First-principles data

Q: What does rVV10 give for Ge_Ga (site 5 of 6) in InGa₃TeSe₃ (P1) (1/12 substitution)?
A: The theoretical HOMO-LUMO gap is 0.000 eV.

Q: What does revPBE give for As_O (site 3 of 5) in ordered Mg₀.₄Zn₀.₆O (R3m) (1/20 substitution)?
A: The theoretical HOMO-LUMO gap is 0.000 eV.

Q: What does DFT (PBE) give for ordered Hg₀.₅Zn₀.₅S (P3m1)?
A: The theoretical HOMO-LUMO gap is 0.117 eV.

Q: What does HSE03 give for Pb_Na in sulphohalite (Na₆S₂O₈FCl) (1/12 substitution)?
A: The theoretical HOMO-LUMO gap is 0.000 eV.

Q: What does PBE0 give for B20 CoSi (P213)?
A: The theoretical HOMO-LUMO gap is 0.000 eV.

Q: What does PBE+D3(BJ) give for neutral Te_Se (3-fold site) in InSbSeTe₂ (Cm) (supercell size: 30 atoms) (remark: doubtful)?
A: The theoretical HOMO-LUMO gap is 0.067 eV.

Task: estimate the HSE06 hybrid DFT result for Bi_Te in Cd₃S₂Te (P3m1) (ε_biaxial = -3%, strain plane (0001) in the ordered-cell basis, doping level 1/4).
Answer: theoretical HOMO-LUMO gap 0.000 eV

Task: estimate the r2SCAN meta-GGA result for a neutral Sn-on-Si antisite (next to 2 Ge, 1 Si and 1 Sn) in SnGeSi (Pm) (24-atom cell).
Answer: theoretical HOMO-LUMO gap 0.029 eV